DFT results

Calculations on H in place of one Si atom 4.5 Å below the Si-terminated IrSi(011) surface (axes b < a < c, H sits at the side of the vacancy, whose formation is included) with rev-vdW-DF2 (remark: this method missed its lab check on pure metals; a whole plane shifted sideways, so it may depend on the slab's size) yield an E_sub(H_Si), references ½ H₂ gas and solid Si of 2.77 eV.
With HSE06, we obtain for an O-vacancy–F complex near the interface of SiO₂ on Si₀.₅Ge₀.₅(001) at its own relaxed lattice constant (0.0 Å from interface 1 on the amorphous SiO₂ side) (remark: one site in one model; a metastable level; its depth differs with its charge; this method missed its lab check) a thermodynamic charge transition level ε(+1/0) referenced to the Si₀.₅Ge₀.₅ valence band maximum of 0.52 eV and a thermodynamic charge transition level ε(0/-1) referenced to the Si₀.₅Ge₀.₅ valence band maximum of 0.49 eV.